Al1 N2 Ti1 [I41/amd, #141], argon in an interstitial position (Ar_{i}), Ar replaces N and the displaced N goes off-lattice (lowest-energy site), neighbours 3 Al/5 N/3 Ti by r2SCAN meta-GGA => vibrational energy ħω of Ar in the fixed host (lowest of three modes) 33 meV, vibrational energy ħω of Ar in the fixed host (middle of three modes) 40 meV, vibrational energy ħω of Ar in the fixed host (highest of three modes) 43 meV
gaseous In(Me-amd)2, name: bis(N,N'-dimethylacetamidinato)indium by ωB97M-V//ωB97X-D3(BJ) (remark: not checked against measurements) => adiabatic electron affinity 1.42 eV
V_Si near the interface of Al2O3 on the 4H polytype of SiC, (0001) face, 0.8 Å into the 4H-SiC from interface 1, the Si face, (0001), of 4H-SiC against Al2O3, at a site bonded to 3 C + 1 O, Fermi level at the VBM of 4H-SiC, against Si by HSE06 hybrid DFT (remark: one site in one model; the defect moves or rebonds away from this site; a broken-symmetry spin state; not checked against measurements) => formation energy (charge 0) 8.16 eV
α-cristobalite SiO2(101) surface with 4.9 single silanol groups per nm², O atom (in C12H29O4Zr; bonded to H, C and Zr; donating an H bond to O) of reacted Zr(OiPr)4 (turned into C12H29O4Zr (with H from the slab, on O)), adsorbed at an areal density of 0.61/nm² by r²SCAN ΔSCF on r²SCAN+rVV10 geometries (remark: its lab check passed, but had no case like this; other products may be lower) => core-level O 1s binding energy (from the vacuum level of the adsorbate-free surface, calibrated to one measured line) 538.35 eV, core-level O 1s binding-energy shift (relative to the substrate's own line) 0.38 eV, initial-state part of the O 1s shift (relative to the substrate's own line) 0.50 eV, final-state (screening) part of the O 1s shift (relative to the substrate's own line) -0.12 eV
glassy In2O3, In atom (bonded to 5 O at 2.06 to 2.21 Å), defect-free quenched configuration #7 by LAK on r²SCAN geometries (remark: such values missed their lab check, which had only other elements; a learned potential made the glass) => quadrupole coupling C_Q of ¹¹⁵In -186 MHz
clean (111) surface of copper, band of the N-C stretch of C bonded to two C and N (mixed with the C-C stretch of CH bonded to two C; one mode per cell) at the reacting site after the step aniline → NHPh* + H* (aniline dissociates at a bond to H), 0.9 nm² surface cell by r²SCAN+rVV10 (remark: such values missed their lab check in r2SCAN+rVV10; the product may have lower forms) => harmonic wavenumber 1238 cm-1, harmonic wavenumber with D in place of H 1181 cm-1
gas-phase proton-transfer reaction Ni(NH2)Cl + NH3 → Ni(NH2)2 + HCl by PW6B95-D3(BJ)//ωB97X-D3(BJ) (remark: the same calculation in ωB97M-V missed its lab check on transition metals' reaction enthalpies) => reaction enthalpy at 298 K 104.6 kJ/mol
Ru [Fm-3m], in compression along [110], other stresses relaxed by DFT (PBEsol) => true compressive stress (at 0.8% compressive strain) 4.30 GPa, true compressive stress (at 2% compressive strain) 11.3 GPa, true compressive stress (at 4% compressive strain) 24.6 GPa, true compressive stress (at 6% compressive strain) 40.6 GPa
Al1 Sb1, tungsten atom occupying an aluminum lattice site (W_{Al}), 1 × 10^20 defects per cm^3, each with charge +1 and 2 unpaired electrons, no phonon scattering by free carriers by r²SCAN + T-matrix and Boltzmann transport (remark: this method missed its lab check on dopants that give free carriers; the defect's scattering is probably a little low; leaves out scattering by the defect's spin or reorientation) => lattice thermal conductivity at 300 K (free paths limited by boundaries to 20 nm) 4.44 W/(m K), lattice thermal conductivity at 300 K (free paths limited by boundaries to 100 nm) 8.93 W/(m K), lattice thermal conductivity at 300 K (free paths limited by boundaries to 1000 nm) 15.0 W/(m K)
adsorbate-free Co(0001), reaction F* + SiMe3* → SiMe3F (ligand's removal by a reducing agent's fragment; following SiMe3F → SiMe3* + F*; the grafted Si is bonded to three Co of the surface), 0.84 nm² supercell by transition-state theory on r²SCAN+rVV10 (remark: not checked against measurements; a lower path may exist) => log10 of the rate constant of crossing the barrier in s⁻¹ (100 °C) -0.2, log10 of the rate constant of crossing the barrier in s⁻¹ (200 °C) 2.6, log10 of the rate constant of crossing the barrier in s⁻¹ (300 °C) 4.4, log10 of the rate constant of crossing the barrier in s⁻¹ (400 °C) 5.6
amorphous In-Zn oxide (In:Zn = 1:2), O atom (bonded to 2 In and 2 Zn at 1.95 to 2.51 Å), defect-free, quenched sample 6 by r²SCAN with semicore states (remark: such values missed their lab check; a learned potential made the glass; the sign means little, as η is near 1) => quadrupole coupling C_Q of ¹⁷O 2.87 MHz
cluster of 2 Zn atoms on the bare GaAs(110) surface, unreacted with the surface by rev-vdW-DF2 (remark: the same calculation in r2SCAN+rVV10 missed its lab check) => energy of the heaped or upright form less the flat-lying form 0.21 eV
surface reaction HCl(a) → Cl(a) + H(a) over Si-terminated Mo3Si(110) precovered by Cl at 8.9 per nm², supercell area of 1.35 nm² by harmonic transition-state theory on rev-vdW-DF2 (remark: this method missed its lab check on clean surfaces' barriers; the layer rearranges into a higher form than its reference, and a lower one may exist) => log10 of the forward rate constant in s⁻¹ (200 °C) -1.0, log10 of the forward rate constant in s⁻¹ (300 °C) 1.1, log10 of the forward rate constant in s⁻¹ (400 °C) 2.6, log10 of the backward rate constant in s⁻¹ (300 °C, per site at unit coverages) 3.9, log10 of the reaction probability per collision from the gas (300 °C, if the layer doesn't block it) -11.3
the reaction Ir(C2H4)2(Cp)* + O* → Ir(cyclo[CCHCHCHCH])(C2H4)2* + OH* on Ir(211) by harmonic transition-state theory on RPBE//rev-vdW-DF2 (remark: an adsorbate's ring lies on the surface, and has nearly left its metal; the barrier may be too low, as DFT didn't follow the whole path; the barrier may be far too high, as the path may not begin at the reactant's lowest pose) => log10 of the forward rate constant in s⁻¹ (200 °C, per site at unit coverages) -7.5, log10 of the forward rate constant in s⁻¹ (300 °C, per site at unit coverages) -3.9, log10 of the forward rate constant in s⁻¹ (400 °C, per site at unit coverages) -1.4, log10 of the backward rate constant in s⁻¹ (300 °C, per site at unit coverages) -7.5
Sc/P-codoped HfO2 in the antipolar Pbca phase, 9.38 cation% Sc and 9.38 cation% P, zero stress, one Hf26Sc3P3O64 special quasirandom structure (SQS) by DFT (PBEsol) (remark: not checked against measurements) => shortest edge of the pseudocubic cell 5.020 Å, middle edge of the pseudocubic cell 5.069 Å, longest edge of the pseudocubic cell 5.215 Å
4H-SiC, gallium atom occupying a silicon lattice site next to a beryllium atom occupying a silicon lattice site (Ga_{Si}–Be_{Si}), 4H polytype, charge 0, spin 1/2, on the hexagonal site of Si and the hexagonal site of Si, about C1 symmetry, nucleus: Si with 4 C at 1.85 to 1.91 Å, 1.85 Å from the atom with the most spin by PBEsol on HSE06 geometries (remark: not fully relaxed; probably depends on the cell's size) => net spin on the atom (in its Voronoi cell) 0.004 electrons
N1 Nb1 [Fm-3m, #225], constant hydrostatic P = −2 GPa, tension ∥ [111], other σij relaxed, σ and ε referenced to the state under P alone by r2SCAN meta-GGA (remark: in r2SCAN the structure is unstable, or nearly so, even before it's strained) => volume change (at 1% tensile strain) 0.2 %, volume change (at 2.5% tensile strain) 0.5 %, volume change (at 5% tensile strain) 1.1 %, volume change (at 7.5% tensile strain) 1.6 %, volume change (at 10% tensile strain) 2.1 %, volume change (at 12.5% tensile strain) 2.4 %
bilayer of GaSe-type GaInS2 (S-In-Ga-S from the bottom) on GaSe in AbbA AccA stacking, atomic planes listed from the bottom, A/B/C for anions, layers strained to share one in-plane unit cell by DFT-LDA (remark: not checked against measurements) => energy relative to AbbA BaaB stacking 57.49 meV per unit cell, interlayer spacing between the facing atomic planes 3.690 Å, electrostatic potential step (vacuum above minus below) 293.7 mV
amorphous In-Zn mixed oxide with a molar In-to-Zn ratio of 2:1, O atom (bonded to 4 In; 2.77 Å from the defect) at an O vacancy holding one H (charge -1; as H on metal; the missing O was bonded to 3 In and 1 Zn; nearest metals In at 1.9 Å, In at 2.1 Å, In at 2.6 Å, Zn at 2.7 Å and In at 2.9 Å) by HSE06 on r²SCAN geometries (remark: such values missed their lab check; a learned potential made the glass; it may ionize in a larger cell; metals trap two of the electrons, and in HSE06 such forms are almost never as stable as charge +1) => quadrupole coupling C_Q of ¹⁷O -2.17 MHz
CoSi2(111) without adsorbates, its outer trilayer consisting of one Co plane between two Si planes, surface Si atom (bonded to 3 Co and 2 Si, and to O of the adsorbate; 0.1 Å below the adsorbate-free surface's top heavy atom; one of 2 alike) beside intact adsorbed RuO4, adsorbed at an areal density of 0.91/nm² by PBEsol ΔSCF on r²SCAN+rVV10 geometries (remark: its lab check passed, but had no case like this; partly dissociated, with a bond stretched by over 18%; may be in another magnetic state; at best metastable, as a reacted form is lower; a bond of the surface opens) => core-level Si 2p3/2 binding energy (from the Fermi level, calibrated to one measured line) 99.77 eV, core-level Si 2p3/2 binding-energy shift (relative to the substrate's own line) 0.19 eV
amorphous InGaZnO4 of low density (5.53 g/cm³), Zn atom (neighbours O at 1.91, 1.99 and 2.06 Å; H at 1.63 Å; nearest metal Zn at 2.71 Å; 1.63 Å from the defect) at an O vacancy holding one H (charge -1; as H on metal; the missing O was bonded to 3 In and 1 Zn; nearest metals Zn at 2.1 Å, In at 2.3 Å, In at 2.5 Å, In at 2.5 Å and In at 2.8 Å) by HSE06 on r²SCAN geometries (remark: such values missed their lab check; a learned potential made the glass; it may ionize in a larger cell; metals trap two of the electrons, and in HSE06 such forms are almost never as stable as charge +1) => quadrupole coupling C_Q of ⁶⁷Zn -22.7 MHz, field-gradient asymmetry η 0.78
cleavage of chlorine from surface-bound Al(CH3)3Cl, with Al(CH3)3 and Cl both staying adsorbed, on NiAl(100) terminated by aluminum by optB88-vdW//rev-vdW-DF2 (remark: this method puts whole depositions too far uphill; a bond is so stretched that an adsorbate may be little more than its pieces) => reaction energy (each species adsorbed separately) -0.20 eV
Ga1 N1, iron atom occupying a gallium lattice site next to a boron atom occupying a gallium lattice site (Fe_{Ga}–B_{Ga}), charge +1, spin 3, about C1 symmetry, nucleus: Ga with 4 N at 1.93 to 1.94 Å, 4.49 Å from the atom with the most spin by PBEsol on HSE06 geometries (remark: a state with opposed spins is lower; not HSE06's ground state) => quadrupole coupling eQVzz/h of ⁶⁹Ga 10.9 MHz, net spin on the atom (in its Voronoi cell) -0.001 electrons
(001)Ge/GeO2 structure, mean line of the regular Ge atoms inside the amorphous GeO2 in a stack by PBEsol ΔSCF on HSE06 geometries (remark: one small model of the interface; includes this model's interface dipole) => core-level Ge 2p binding-energy shift (relative to the mean line inside the Ge) 2.14 eV
galena (PbS), aluminum in an interstitial position (Al_{i}) by DD-RSH-CAM + a hydrogenic model with r²SCAN's band mass (remark: a lower state may be missing; spin-orbit coupling matters here, and is left out; this method missed its lab check) => transition level above valence band (+3/+2) 0.59 eV, transition level below conduction band (+3/+2) 0.00 eV, transition level above valence band (+2/+1) 0.59 eV, transition level below conduction band (+2/+1) 0.00 eV, transition level above valence band (+1/0) 0.59 eV, transition level below conduction band (+1/0) 0.00 eV
(111) face of bare silver, ordered monolayer of the phosphonic acid C6H7O3P (R-PO(OH)2 → RPO3* + H2, R = phenyl) by BEEF-vdW on rev-vdW-DF2 geometries (remark: this kind of calculation missed its lab check) => packing density with the lowest energy per molecule (out of 3.47, 3.97 and 4.63) 3.47 molecules/nm²
Al1 Sc1 [Pm-3m, #221], self-supporting film (orientation (111), thickness 0.68 nm), thickness 7 atomic layers, two Al-terminated surfaces, T = 300 K, I ∥ [10-1], resolved by atomic-sphere weights by r2SCAN meta-GGA => share of the ballistic conductance (layer 7 from the top, Al) 5.3 %
the aqueous cleavage of the Ge-O bond of Ge(OH)F2-OGe(OH)3 (a cluster model of GeO2) by HF2⁻, 3 further explicit waters, etchant at 1 mol/L, an alternative to the lowest path found, associative path by LC-ωPBE-D3(BJ)/SMD//B3LYP-D4 (remark: this method missed its lab check) => Gibbs energy barrier at 25 °C (largest rise from the reactants or any minimum reached first) 38.2 kJ/mol
MoSi2 [I4/mmm], dissolved Os, rich limits set by the pure elements or spontaneous vacancies, ignoring other compounds by RPBE on r²SCAN geometries (remark: the same calculation in r2SCAN missed its lab check; may not be converged with the cell's size; this route is in doubt) => equilibrium activation energy of diffusion by Mo vacancies, from its most stable site (Mo-rich) 9.21 eV, equilibrium activation energy of diffusion by Mo vacancies, from its most stable site (Si-rich) 7.83 eV
the reaction SiF2I2* → SiF2I* + I* on Ni/Si-terminated NiSi(010) (axes b < a < c) by r²SCAN+rVV10//rev-vdW-DF2 (remark: the same calculation in rev-vdW-DF2 missed its lab check) => activation barrier from the adsorbed reactant 0.13 eV, energy of the transition state relative to the gas-phase reactant -0.55 eV
amorphous Ga-Zn mixed oxide with a molar Ga-to-Zn ratio of 5:1, Ga atom (bonded to 4 O at 1.81 to 1.86 Å) (the lower in coupling of 2 such), defect-free quenched configuration #4 by LAK on r²SCAN geometries (remark: such values missed their lab check; a learned potential made the glass) => quadrupole coupling C_Q of ⁷¹Ga -21.4 MHz
MoCl5 on clean Si0.5Ge0.5(100)-p(2×2) with buckled dimers, coverage 0.82 × 10¹⁴ cm⁻², molecular state by rev-vdW-DF2//r²SCAN+rVV10 (remark: the same calculation in r2SCAN+rVV10 missed its lab check; the gap nearly closes, so it's sensitive to the cell and method; one random arrangement of the alloy; at best metastable, as a reacted form is lower in r2SCAN+rVV10) => adsorption energy (negative if bound) -2.23 eV